Calculated properties

With DFT (r2SCAN), we obtain for ordered CaHg0.75Cd0.25 [R-3m] a wavelength (dip in reflectance) of 510 nm and a reflectance (dip in reflectance) of 50 %. With r2SCAN+rVV10, we obtain for RbLiWS4 [P2_1/m] a theoretical least direct gap of 1.85 eV and a theoretical band gap with spin-orbit coupling of 1.80 eV. Calculations on Sc2GaGe [P2_1/m] with DFT (r2SCAN) yield a states at the Fermi level of 0.62 per eV per atom. Calculations on PmTiSbO6 [P-31c] with hybrid DFT (HSE06) (remark: 4f levels left out) yield a theoretical least direct gap of 4.86 eV, a theoretical band gap with spin-orbit coupling of 4.80 eV and a theoretical least direct gap with spin-orbit coupling of 4.85 eV. Calculations on Co8RhS8 [Fm-3m] with DFT (r2SCAN) yield an absorption of a small sphere in water (400 to 700 nm) of 15 μm²/μm³ and an absorption of a small sphere in water (700 to 1350 nm) of 4.5 μm²/μm³. Calculations on Ca2CoPdO5 [Cmc2_1] with DFT (r2SCAN) yield a Curie Weiss temperature of -139 K. Calculations on the 119Sn Mössbauer effect in La6GaSn2 [P-62m] with DFT (r2SCAN) yield an isomer shift against CaSnO3 or SnO2 (Sn) of 1.88 mm/s, a quadrupole splitting (Sn) of -0.42 mm/s, a field gradient Vzz (Sn) of 5.11 ×10²¹ V/m² and a field gradient's asymmetry (Sn) of 0.00. With DFT (r2SCAN), we obtain for Ag2CuSiS4 [I-4] an electrons per atom (filled shells, Ag 4d) of 9.8, a band centre from the Fermi level (filled shells, Ag 4d) of -3.37 eV, an electrons per atom (filled shells, Cu 3d) of 9.6, a band centre from the Fermi level (filled shells, Cu 3d) of -2.06 eV, an electrons per atom (filled shells, Si 3p) of 2.2 and an electrons per atom (filled shells, S 3p) of 4.8. Calculations on Ag5Mn2Cl12 [C2/m] with r2SCAN+U yield a mean Bader basin volume (Ag) of 19.1 Å³, a mean Bader basin volume (Mn) of 11.1 Å³ and a mean Bader basin volume (Cl) of 27.7 Å³. Calculations on BaSrPdAl [R3m] with r2SCAN+rVV10 yield an elastic constant (C11) of 34.0 GPa, an elastic constant (C12) of 24.3 GPa, an elastic constant (C13) of 8.3 GPa, an elastic constant (C33) of 29.6 GPa, an elastic constant (C44) of 4.3 GPa and an elastic constant (C14) of 1.2 GPa. With hybrid DFT (HSE06), we obtain for PbAc2S4 [I-42d] a theoretical band gap of 2.9 eV. Calculations on Nb12Sn3Bi [Pmmm] with DFT (r2SCAN) yield a states at Fermi level with spin-orbit coupling of 1.30 per eV per atom. Calculations on CaPtZn [Pnma] with DFT (r2SCAN) yield a states at the Fermi level of 0.33 per eV per atom. With r2SCAN+rVV10 shifted to the HSE06 gap, we obtain for C7H6FNO [P21/c] a refractive index at 589 nm (at 33° from a) of 1.56, a refractive index at 589 nm (along b) of 1.87 and a refractive index at 589 nm (at 35° from c) of 1.89. With DFT (r2SCAN), we obtain for CaPt2Sb2 [P2_1/m] a shear modulus of 18.3 GPa, a Young's modulus of 51.6 GPa, a Poisson ratio of 0.41, a density of 9.84 g/cm³, a hydrostatic bulk modulus of 96.3 GPa and a universal anisotropy index of 0.93. Calculations on Ba3Pt2Bi3 [Cmcm] with r2SCAN+rVV10 yield an interband ε2 (3 eV) of 13 and an interband ε2 (5 eV) of 6.9.